{"formula": "the reaction Ru(cymene)(chd)* → Ru(cymene)* + chd* on Ru(0001)", "case": "chd: 1,3-cyclohexadiene, cymene: p-cymene", "xc": "harmonic transition-state theory on r2SCAN+rVV10//rev-vdW-DF2", "remark": "the same calculation in rev-vdW-DF2 missed its lab check on barriers; the path may rise further; only an estimate, as no saddle converged", "log10(k_1/s⁻¹), forward step, T = 200 °C": 0.6, "log10(k_1/s⁻¹), forward step, T = 300 °C": 2.8, "log10(k_1/s⁻¹), forward step, T = 400 °C": 4.3, "log10 of the reverse rate coefficient in s⁻¹ per surface site at 300 °C, for unit coverages of the reacting species": -20.4, "log10 of the reaction probability per gas-surface collision at 300 °C": 0.0}
{"formula": "loss of one H atom from adsorbed SiH₃OH to the Mo(110) surface, leaving SiH₂OH* and H*", "xc": "harmonic transition-state theory on rev-vdW-DF2", "remark": "this method missed its lab check on barriers; it probably has a faster way to split", "log10(k_1/s⁻¹), forward step, T = 200 °C": 10.8, "log10(k_1/s⁻¹), forward step, T = 300 °C": 11.0, "log10(k_1/s⁻¹), forward step, T = 400 °C": 11.2, "log10 of the reverse rate coefficient in s⁻¹ per surface site at 300 °C, for unit coverages of the reacting species": 7.7, "log10 of the reaction probability per gas-surface collision at 300 °C": 0.0}